| formula | space group | case | method | remark | result |
|---|---|---|---|---|---|
| perovskite BaZrO3 with 2 N for O and 1 O vacancy in 8 formula units | - | lowest arrangement found, stress-free, space group Pm, pseudocubic axes a ≤ b ≤ c | GGA-PBEsol | not checked against measurements; its symmetry isn't settled | lattice constant a 4.177 Å; lattice constant b 4.180 Å; lattice constant c 4.201 Å; volume per formula unit 73.37 Å³; mean bond angle at the anions that join octahedra 172.6 degrees; largest deviation of a cell angle from 90° 0.1 degrees |
| reaction Co(CH2CHCH2)(CO)3(g) + 1/4 chd(g) → Co(s) + 3/4 C6H6(g) + 3 CO(g) + 5/4 H2(g) | - | chd: 1,3-cyclohexadiene | optB88-vdW//rev-vdW-DF2 | this method missed its lab check, putting depositions too far uphill | electronic reaction energy 2.24 eV; reaction free energy with each gas at 1 bar (200 °C) -0.48 eV; reaction free energy with each gas at 1 bar (300 °C) -0.96 eV; reaction free energy with each gas at 1 bar (400 °C) -1.44 eV |
| AlN(10-10), with one OH on each top Al and one H on each top N | - | W atom (in F5W; bonded to 5 F, and to O of the surface) of the adsorbed product of the step O-H* + WF6 → O-WF5* + HF, coverage 1.08 per nm² | r2SCAN ΔSCF on r2SCAN+rVV10 geometries | not checked against measurements; the surface is metastable, as it has a lower form; the product may have lower forms; less sure, as electrons probably drifted into a level that the hole pulls down; less sure for a transition metal in a compound | core-level W 4f7/2 binding-energy shift (relative to W bonded to 6 F in gaseous WF6) -3.16 eV; final-state (screening) part of the W 4f7/2 shift (relative to W bonded to 6 F in gaseous WF6) -1.69 eV |
| β-Ga2O3 | C2/m | Zn on Ga's site next to interstitial Ga, in its lowest form at each charge | DD-r2SCAN | not checked against measurements | relaxation volume (charge +2, Fermi level at the valence band top) 14.8 Å³; relaxation volume (charge +2, Fermi level at the conduction band bottom) 29.2 Å³; slope of the formation energy with tensile biaxial strain in the (001) plane (charge +2, Fermi level at the valence band top) -184 meV/%; slope of the formation energy with tensile strain under uniaxial stress along [100] (charge +2, Fermi level at the valence band top) -120 meV/% |
| AlN, layered hexagonal, buckling suppressed by constraint, cation-site dopants Ga (16.7%) and Gd (16.7%) | - | cell and ions relaxed to zero stress, single Al32Ga8Gd8N48 SQS cell | GGA-PBEsol | not checked against measurements | energy relative to the wurtzite phase 245.9 meV per formula unit |
| elementary step CHNH* → HCN* + H* on the Al/Cu-terminated θ-CuAl2(101) surface | - | - | RPBE//rev-vdW-DF2 | not checked against measurements | reaction energy (each species adsorbed separately) 0.34 eV |
| clean (100) surface of tungsten | - | one impact of a neutral 25 eV He atom, incidence: normal, impact parameters: 1.63 Å (first-layer W) and 1.06 Å (W, 1.5 Å deep), slab temperature: 0 K, depth origin: topmost host atom, positive downward | r2SCAN molecular dynamics | the slab is thin for this impact; one trajectory, not a mean | depth of the projectile (at 0.4 fs) -3.12 Å; depth of the projectile (at 2.3 fs) -2.47 Å; depth of the projectile (at 4.1 fs) -1.82 Å; depth of the projectile (at 6 fs) -1.17 Å; depth of the projectile (at 8 fs) -0.52 Å; depth of the projectile (at 10 fs) 0.12 Å |
| the reaction Pt(CH3)2(cod)* + O* → Pt(cyclo[CH2CH2CHCHCH2CHCHCH])(CH3)2* + OH* on Pt(111) | - | cod: 1,5-cyclooctadiene | harmonic transition-state theory on r2SCAN+rVV10//rev-vdW-DF2 | the same calculation in rev-vdW-DF2 missed its lab check on barriers; an adsorbate's ring lies on the surface, and has nearly left its metal | log10 of the backward rate constant in s⁻¹ (300 °C, per site at unit coverages) -0.2 |
| wurtzite GaN | P63mc | As on N's site next to Fe on Ga's site, in its lowest form at each charge | HSE | not checked against measurements | relaxation volume (charge -1, Fermi level at the valence band top) 18.7 Å³; relaxation volume (charge -1, Fermi level at the conduction band bottom) 12.6 Å³; slope of the formation energy with tensile biaxial strain in the (001) plane (charge -1, Fermi level at the valence band top) -353 meV/%; slope of the formation energy with tensile strain under uniaxial stress along [100] (charge -1, Fermi level at the valence band top, minimum over orientations) -127 meV/%; slope of the formation energy with tensile strain under uniaxial stress along [100] (charge -1, Fermi level at the valence band top, maximum over orientations) -116 meV/% |
| SiH3Cl* dissociation into SiH2Cl* and H* on the Si-terminated (112) surface of tetragonal MoSi2 with 6.5 preadsorbed Br atoms per nm² | - | cell cross-section 1.24 nm^2 | optB88-vdW//rev-vdW-DF2 | the same calculation in rev-vdW-DF2 missed its lab check on clean surfaces' barriers; the surface itself rearranges; the layer has a lower arrangement that the search missed; the barrier may be too high, as the path starts above the reactants' lowest state; the layer rearranges into a higher form than its reference, and a lower one may exist | activation barrier from the adsorbed reactant 1.10 eV |
| tetragonal strontium titanium oxide | I4/mcm, #140 | Co dopant on a Ti site (Co_Ti), charge -1, spin 2, about C1 symmetry, nucleus: Co with 6 O at 1.85 to 2.03 Å, part of the defect and with the most spin | PBEsol on HSE06 geometries | the ground state is unsure; some of the distortion may be the host's own | net spin on the atom (in its Voronoi cell) 2.891 electrons |
| c-indium sesquioxide | - | Zn–N defect pair (Zn_In–N_O), most stable configuration of each charge state | DD-r2SCAN | its two charges lie on unlike sites or axes; not checked against measurements | transition level above valence band (+3/+2) 1.39 eV; pressure coefficient of the transition level's height above the valence band (+3/+2) -35 meV/GPa; pressure coefficient of the transition level's depth below the conduction band (+3/+2) 70 meV/GPa |